Calculated properties

HISS predicts that a neutral C interstitial in Ca2ZnGa7 (P-4m2) (30-atom cell) has a density of states within about 0.4 eV of the Fermi level of 0.187 states/eV per atom.
HSE predicts that the (001) surface of HfFeGe (P4/nmm) (6.2 Å film) has an electron affinity of 2.98 eV.
GGA-PBEsol gives a (0 1 0) slab of orthorhombic WMoGeSi3 (Cmcm, orthorhombic) (11.9 Å film) a computed band gap of 0.00 eV.
TPSS gives a (0 1 0) slab of orthorhombic SrN6 (Fddd, orthorhombic) (5.7 Å film) a computed band gap of 4.21 eV.